Within PBEsol, O on N's site in a stack of monoclinic HfO2(010) between TiN(001) electrodes with 7.5 more O per nm² (4.4 Å inside the electrode from interface 1, at a site bonded to 6 Ti, 9.4×10¹³ per cm²) (remark: one site in one model; only its sign was checked against measurements) is found to have a shift of the electron barrier (positive if the effective work function rises) of -0.03 eV.